First-principles data

| Crystal | System | Theory | Remark | log10 of the net rate per site in s⁻¹ at 150 °C, ignoring competing reactions | log10 of the net rate per site in s⁻¹ at 250 °C, ignoring competing reactions | log10 of the net rate per site in s⁻¹ at 350 °C, ignoring competing reactions |
|---|---|---|---|---|---|---|
| NH2/NH-terminated amorphous Si3N4 (4.3 NH2/nm², 4.3 NH/nm²) | reaction [CH3O3S]* + Ru(tmm)(CO)3 → [CH3O3S]Ru(tmm)(CO)2* + CO (Ru(tmm)(CO)3 = tricarbonyl(trimethylenemethane)ruthenium) at a full inhibitor layer of methanesulfonic acid (bound by MeSO3H + NH2* → CH3SO3* + NH3; 3.4 per nm²), supercell area 1.16 nm², p_gas = 10 Pa | transition-state theory on HSE06-D3(BJ)//r²SCAN+rVV10 | not checked against measurements; an unconfirmed saddle; its edge-sharing tetrahedra may be unusually reactive; one patch of a glass that a learned potential made; the slab has a lower form; with estimated vibrations | -16.2 | -13.1 | -11.0 |